Computed values

Task: estimate the r2SCAN result for the neutral Mo vacancy (Vac_Mo) (site 2 of 3) in Mo5V4 (C2/m, monoclinic) (supercell size: 36 atoms).
Answer: density of states within about 0.4 eV of the Fermi level 0.761 states/eV per atom

Q: What does PBEsol give for 4Hb-Se2Ta?
A: The density of states within about 0.4 eV of the Fermi level is 0.543 states/eV per atom.

Q: What does r2SCAN give for Bi at the Zr position (Bi_Zr) (site 1 of 3) in Al2MoN2Zr3 (P3m1, trigonal) (1 of 12 replaced)?
A: The density of states within about 0.4 eV of the Fermi level is 0.398 states/eV per atom.

Task: estimate the v2-sregTM result for a neutral Al-on-Ti antisite (Al_Ti) in Al6ScTi (P4/mmm, tetragonal) (supercell size: 64 atoms).
Answer: density of states within about 0.4 eV of the Fermi level 0.412 states/eV per atom

Q: What does HSE06 give for BaLaSi2 (Cmcm)?
A: The density of states within about 0.4 eV of the Fermi level is 0.550 states/eV per atom.

Task: estimate the r2SCAN result for Bi at the Sn position (Bi_Sn) in Au3Sb2Sn (I4/mmm, tetragonal) (1 of 5 replaced).
Answer: density of states within about 0.4 eV of the Fermi level 0.402 states/eV per atom

Q: What does HISS give for C at the N position (C_N) (next to 2 Nb, 1 Ti and 3 W) in N4NbTiW2 (Amm2, orthorhombic) (1 of 12 replaced)?
A: The density of states within about 0.4 eV of the Fermi level is 0.124 states/eV per atom.

Q: What does SG4 give for AlNb8 (Fmmm, orthorhombic)?
A: The density of states within about 0.4 eV of the Fermi level is 1.084 states/eV per atom.

Q: What does BLYP give for Hf3N8Sc3Ti2 (R-3m, rhombohedral)?
A: The density of states within about 0.4 eV of the Fermi level is 0.337 states/eV per atom.

Q: What does r2SCAN give for a neutral Ni vacancy in NiAg2Zn5 (I4/mmm) (32-atom cell)?
A: The density of states within about 0.4 eV of the Fermi level is 0.258 states/eV per atom.

Q: What does N12 give for Al at the Mg position (Al_Mg) in In3MgPd4 (I4/mmm, tetragonal) (1 of 4 replaced)?
A: The density of states within about 0.4 eV of the Fermi level is 0.338 states/eV per atom.

Q: What does HSE06 give for Sn substituting for Al in Fe2CoAl4 (I4/mmm) (1 in 16) (remark: doubtful: the average over energy may be far from the value at the Fermi level itself, and can even change the other way)?
A: The density of states within about 0.4 eV of the Fermi level is 0.233 states/eV per atom.

Q: What does HSE06 give for Bi at the Si position (Bi_Si) (site 2 of 2) in Co6Hf2Si6Zr (Fmmm, orthorhombic) (1 of 18 replaced)?
A: The density of states within about 0.4 eV of the Fermi level is 0.297 states/eV per atom.

Task: estimate the r2SCAN+SOC result for the neutral Zr vacancy (V_Zr) (site 1 of 3) in Sb2SnZr5 (C2/c, monoclinic) (supercell size: 32 atoms).
Answer: density of states within about 0.4 eV of the Fermi level 0.688 states/eV per atom

Task: estimate the r2SCAN result for the neutral Pd vacancy (V_Pd) (site 4 of 4) in Pd13Tl9 (P-3m1, trigonal) (supercell size: 44 atoms).
Answer: density of states within about 0.4 eV of the Fermi level 0.355 states/eV per atom

Q: What does PBEsol give for Ag at the Au position (Ag_Au) (next to 12 Au) in Au7Pd (Fm-3m, cubic) (14.3% Ag-doped)?
A: The density of states within about 0.4 eV of the Fermi level is 0.314 states/eV per atom.

Task: estimate the SOGGA result for Au at the Pt position (Au_Pt) in Al2PtV (P4/mmm, tetragonal) (1 of 8 replaced) (remark: doubtful: the average over energy may be far from the value at the Fermi level itself, and can even change the other way).
Answer: density of states within about 0.4 eV of the Fermi level 0.757 states/eV per atom

Task: estimate the r2SCAN result for the neutral Sn vacancy (V_Sn) (site 1 of 2) in CuGaO8Sn3 (Cm, monoclinic) (supercell size: 26 atoms).
Answer: density of states within about 0.4 eV of the Fermi level 0.221 states/eV per atom

Task: estimate the HSE06 result for Ni4AlGe (Pmc21).
Answer: density of states within about 0.4 eV of the Fermi level 0.280 states/eV per atom

Q: What does PBEsol give for the neutral Au vacancy (V_Au) in AgAuIn4 (P4/mmm, tetragonal) (supercell size: 24 atoms)?
A: The density of states within about 0.4 eV of the Fermi level is 0.377 states/eV per atom.

Q: What does SOGGA give for Ca at the Ti position (Ca_Ti) in α-AuTi (1 of 16 replaced)?
A: The density of states within about 0.4 eV of the Fermi level is 0.687 states/eV per atom.

Task: estimate the r2SCAN result for Mo at the Co position (Mo_Co) in delafossite CoO2Pt (1 of 7 replaced).
Answer: density of states within about 0.4 eV of the Fermi level 0.243 states/eV per atom, spin polarisation near the Fermi level 34.01 % and net spin moment of the cell 2.951 μB

Q: What does AM05 give for L12 Rh3V?
A: The density of states within about 0.4 eV of the Fermi level is 0.766 states/eV per atom.

Q: What does MS1 give for AgMoZr6 (C2/m, monoclinic)?
A: The density of states within about 0.4 eV of the Fermi level is 1.049 states/eV per atom.

Task: estimate the MS-PBEl result for O at the B position (O_B) in B4MoTi (P6/mmm, hexagonal) (1 of 16 replaced).
Answer: density of states within about 0.4 eV of the Fermi level 0.304 states/eV per atom

Q: What does LDA (VWN) give for ordered Sr0.5Ca0.5ZrN2 (Imma, orthorhombic)?
A: The density of states within about 0.4 eV of the Fermi level is 0.197 states/eV per atom.

Q: What does SG4 give for Nb substituting for Ti (site 2 of 2) in Ti4GaC2As (P-6m2) (1 in 16)?
A: The density of states within about 0.4 eV of the Fermi level is 0.467 states/eV per atom.

Task: estimate the HSE12s result for Pt at the Co position (Pt_Co) in Co2Fe7Y3 (C2/m, monoclinic) (1 of 6 replaced).
Answer: density of states within about 0.4 eV of the Fermi level 0.470 states/eV per atom, spin polarisation near the Fermi level -35.76 %, net spin moment of the cell 57.72 μB and largest spin moment on one atom 3.152 μB

Task: estimate the SOGGA result for Ga at the Al position (Ga_Al) (site 1 of 2) in Al3Ru4W (I4/mmm, tetragonal) (1 of 12 replaced).
Answer: density of states within about 0.4 eV of the Fermi level 0.385 states/eV per atom

Task: estimate the vdW-DF3-opt2 result for a neutral native Zr interstitial (Zr_i) in ordered Hf0.25Zr0.75TiN (Pm, monoclinic) (supercell size: 24 atoms) (remark: doubtful: the average over energy may be far from the value at the Fermi level itself, and can even change the other way).
Answer: density of states within about 0.4 eV of the Fermi level 0.543 states/eV per atom

Task: estimate the r2SCAN result for the neutral Ni vacancy (V_Ni) in Ni2Rh3 (I4/mmm, tetragonal) (supercell size: 25 atoms) (remark: doubtful: the cells may be in different spin or electronic states, so their differences needn't come from the stated change).
Answer: density of states within about 0.4 eV of the Fermi level 1.603 states/eV per atom

Q: What does LDA give for the neutral Ge vacancy (V_Ge) (site 2 of 2) in BiGaGe2Te5 (R3m, rhombohedral) (supercell size: 36 atoms)?
A: The density of states within about 0.4 eV of the Fermi level is 0.407 states/eV per atom.